An H atom (of a hydroxyl; nearest O at 0.981 and 1.78 Å; its O has In at 2.18 Å (which has 6 O), In at 2.19 Å (6 O)) at interstitial H (charge +1; as a hydroxyl; nearest metals In at 2.7 Å, In at 2.7 Å, In at 2.7 Å, Ga at 3.0 Å and In at 3.3 Å) in amorphous oxide of In and Ga in the atomic ratio 1:1 was studied in r2SCAN (remark: such values missed their lab check, which had only other elements; a learned potential made the glass), where its ²H C_Q equals 0.245 MHz and its EFG asymmetry parameter η equals 0.01.
Within LAK on r²SCAN geometries, an H atom (neighbours Zn at 1.65 Å (which has 3 O), Zn at 1.72 Å (3 O); nearest O at 2.73 and 2.78 Å) at interstitial H (charge -1; as H on metal; nearest metals Zn at 1.7 Å, Zn at 1.7 Å, Ga at 3.3 Å, Zn at 3.5 Å and In at 3.7 Å) in low-density non-crystalline InGaZnO<sub>4</sub> (mass density 5.53 g/cm³) (remark: such values missed their lab check, which had only other elements; a learned potential made the glass; usually not the lowest form at this charge) is found to have a ²H C_Q of 0.059 MHz and an EFG asymmetry parameter η of 0.45.
Within r2SCAN, an H atom (neighbours Zn at 1.63 Å (which has 4 O), Zn at 1.71 Å (4 O); nearest O at 2.42 and 2.54 Å) at interstitial H (charge -1; as H on metal; nearest metals Zn at 1.6 Å, Zn at 1.7 Å, Ga at 2.3 Å, Zn at 2.8 Å and In at 3.1 Å) in amorphous In-Ga-Zn oxide (In:Ga:Zn = 1:3:6) (remark: such values missed their lab check, which had only other elements; a learned potential made the glass; usually not the lowest form at this charge) is found to have a ²H C_Q of 0.071 MHz and an EFG asymmetry parameter η of 0.13.
Within LAK on r²SCAN geometries, an H atom (neighbours In at 1.75 Å (which has 3 O), In at 2.13 Å (5 O); nearest O at 2.60 and 2.63 Å) at interstitial H (charge -1; as H on metal; nearest metals In at 1.7 Å, In at 2.1 Å, Zn at 2.5 Å, In at 3.2 Å and In at 3.4 Å) in amorphous In-Ga-Zn-O (In:Ga:Zn = 2:1:1) (remark: such values missed their lab check, which had only other elements; a learned potential made the glass; usually not the lowest form at this charge; includes a lasting rearrangement of the glass) is found to have a ²H C_Q of 0.066 MHz and an EFG asymmetry parameter η of 0.24.
An H atom (neighbours Zn at 1.61 Å (which has 3 O), Zn at 1.91 Å (4 O); nearest O at 2.67 and 2.73 Å) at an O vacancy holding two H (charge 0; as two H on metals; the missing O was bonded to 2 In and 1 Zn; nearest metals Zn at 1.9 Å, In at 2.0 Å, In at 2.1 Å, In at 3.1 Å and In at 3.4 Å) in amorphous oxide of In and Zn in the atomic ratio 1:1 was studied in HSE06 on r²SCAN geometries (remark: such values missed their lab check, which had only other elements; a learned potential made the glass; includes a lasting rearrangement of the glass), where its ²H C_Q equals 0.052 MHz and its EFG asymmetry parameter η equals 0.54.
An H atom (of a hydroxyl; nearest O at 0.986 and 1.67 Å; its O has In at 2.23 Å (which has 6 O), In at 2.25 Å (6 O)) at interstitial H (charge -1; as a hydroxyl; nearest metals Ga at 2.3 Å, In at 2.6 Å, In at 2.7 Å, Ga at 2.7 Å and In at 2.9 Å) in amorphous In-Ga-Zn-O (In:Ga:Zn = 2:2:1) was studied in r2SCAN (remark: such values missed their lab check, which had only other elements; a learned potential made the glass; the structure isn't a minimum in HSE06; metals trap two of the electrons, and in HSE06 such forms are almost never as stable as charge +1), where its ²H C_Q equals 0.219 MHz and its EFG asymmetry parameter η equals 0.05.
Within r2SCAN, an H atom (of a hydroxyl; nearest O at 0.966 and 2.38 Å; its O has Zn at 1.99 Å (which has 4 O), Zn at 2.04 Å (4 O), Zn at 2.10 Å (5 O)) at interstitial H (charge +1; as a hydroxyl; nearest metals Zn at 2.3 Å, Zn at 2.4 Å, Zn at 2.4 Å, Zn at 2.5 Å and Zn at 2.9 Å) in amorphous In-Zn oxide (In:Zn = 1:5) (remark: such values missed their lab check, which had only other elements; a learned potential made the glass; includes a lasting rearrangement of the glass) is found to have a ²H C_Q of 0.301 MHz and an EFG asymmetry parameter η of 0.01.
An H atom (neighbours In at 1.85 Å (which has 5 O), In at 1.89 Å (4 O); nearest O at 2.66 and 2.80 Å) at an O vacancy holding one H (charge +1; as H on metal; the missing O was bonded to 3 In; nearest metals In at 1.6 Å, In at 2.2 Å, In at 2.4 Å, In at 3.1 Å and In at 3.8 Å) in amorphous In2O3 was studied in r2SCAN (remark: such values missed their lab check, which had only other elements; a learned potential made the glass; includes a lasting rearrangement of the glass), where its ²H C_Q equals 0.063 MHz and its EFG asymmetry parameter η equals 0.33.
Within r2SCAN, an H atom (of a hydroxyl; nearest O at 0.982 and 1.96 Å; its O has Zn at 1.98 Å (which has 4 O), In at 2.17 Å (5 O), In at 2.58 Å (5 O)) at interstitial H (charge +1; as a hydroxyl; nearest metals Zn at 2.5 Å, In at 2.6 Å, In at 2.9 Å, In at 3.1 Å and Ga at 3.2 Å) in amorphous In-Ga-Zn-O (In:Ga:Zn = 4:2:3) (remark: such values missed their lab check, which had only other elements; a learned potential made the glass) is found to have a ²H C_Q of 0.245 MHz and an EFG asymmetry parameter η of 0.06.
An H atom (neighbours In at 1.82 Å (which has 5 O), In at 2.12 Å (5 O), Zn at 2.24 Å (4 O); nearest O at 2.36 and 2.51 Å) at interstitial H (charge -1; as H on metal; nearest metals In at 1.8 Å, In at 2.1 Å, Zn at 2.2 Å, Zn at 2.8 Å and Ga at 3.0 Å) in amorphous In-Ga-Zn-O (In:Ga:Zn = 4:1:1) was studied in LAK on r²SCAN geometries (remark: such values missed their lab check, which had only other elements; a learned potential made the glass; the structure isn't a minimum in HSE06; usually not the lowest form at this charge), where its ²H C_Q equals 0.059 MHz and its EFG asymmetry parameter η equals 0.28.
Within HSE06 on r²SCAN geometries, an H atom (of a hydroxyl; nearest O at 1.017 and 1.58 Å; its O has Ga at 1.93 Å (which has 5 O), Zn at 2.12 Å (5 O), In at 2.27 Å (5 O)) at an O vacancy holding two H (charge +2; as one H on metal and a hydroxyl; the missing O was bonded to 2 In, 1 Ga and 1 Zn; nearest metals Zn at 1.9 Å, In at 2.2 Å, Ga at 2.4 Å, In at 2.6 Å and Zn at 3.2 Å) in amorphous In-Ga-Zn-O (In:Ga:Zn = 2:1:2) (remark: such values missed their lab check, which had only other elements; a learned potential made the glass) is found to have a ²H C_Q of 0.153 MHz and an EFG asymmetry parameter η of 0.02.
An H atom (neighbours In at 1.69 Å (which has 4 O), Ga at 2.15 Å (4 O), In at 2.20 Å (4 O); nearest O at 2.37 and 2.48 Å; H at 2.20 Å) at an O vacancy holding two H (charge 0; as two H on metals; the missing O was bonded to 2 In and 1 Ga; nearest metals In at 1.8 Å, Ga at 1.8 Å, In at 2.3 Å, Ga at 3.1 Å and Ga at 3.2 Å) in amorphous In-Ga-Zn oxide (In:Ga:Zn = 1:3:2) was studied in HSE06 on r²SCAN geometries (remark: such values missed their lab check, which had only other elements; a learned potential made the glass), where its ²H C_Q equals 0.076 MHz and its EFG asymmetry parameter η equals 0.14.
An H atom (neighbours Zn at 1.65 Å (which has 3 O), In at 1.90 Å (4 O); nearest O at 2.77 and 2.78 Å) at an O vacancy holding one H (charge +1; as H on metal; the missing O was bonded to 1 In and 3 Zn; nearest metals Zn at 1.8 Å, In at 2.1 Å, Zn at 2.3 Å, Zn at 2.5 Å and Zn at 3.6 Å) in amorphous In-Ga-Zn-O (In:Ga:Zn = 1:1:2) was studied in HSE06 on r²SCAN geometries (remark: such values missed their lab check, which had only other elements; a learned potential made the glass), where its ²H C_Q equals 0.056 MHz and its EFG asymmetry parameter η equals 0.52.
Within HSE06 on r²SCAN geometries, an H atom (neighbours Zn at 1.72 Å (which has 3 O), Ga at 1.73 Å (4 O); nearest O at 2.50 and 2.65 Å) at an O vacancy holding two H (charge 0; as two H on metals; the missing O was bonded to 1 In, 1 Ga and 2 Zn; nearest metals Zn at 1.9 Å, Ga at 1.9 Å, Zn at 2.2 Å, In at 2.8 Å and Ga at 3.4 Å) in amorphous In-Ga-Zn-O (In:Ga:Zn = 3:1:2) (remark: such values missed their lab check, which had only other elements; a learned potential made the glass) is found to have a ²H C_Q of 0.062 MHz and an EFG asymmetry parameter η of 0.45.
Within LAK on r²SCAN geometries, an H atom (neighbours In at 1.78 Å (which has 5 O), Zn at 1.86 Å (4 O); nearest O at 2.48 and 2.55 Å) at interstitial H (charge -1; as H on metal; nearest metals In at 1.8 Å, Zn at 1.9 Å, In at 2.7 Å, Zn at 2.8 Å and Zn at 3.6 Å) in amorphous In-Ga-Zn-O (In:Ga:Zn = 5:1:3) (remark: such values missed their lab check, which had only other elements; a learned potential made the glass; usually not the lowest form at this charge) is found to have a ²H C_Q of 0.049 MHz and an EFG asymmetry parameter η of 0.56.
Within HSE06 on r²SCAN geometries, an H atom (of a hydroxyl; nearest O at 0.968 and 2.30 Å; its O has Ga at 1.88 Å (which has 5 O), Ga at 2.08 Å (6 O)) at interstitial H (charge -1; as a hydroxyl; nearest metals Ga at 2.4 Å, Ga at 2.4 Å, Ga at 2.8 Å, Ga at 3.2 Å and Ga at 3.4 Å) in amorphous form of Ga<sub>2</sub>O<sub>3</sub> (remark: such values missed their lab check, which had only other elements; a learned potential made the glass; metals trap two of the electrons, and in HSE06 such forms are almost never as stable as charge +1; includes a lasting rearrangement of the glass) is found to have a ²H C_Q of 0.292 MHz and an EFG asymmetry parameter η of 0.08.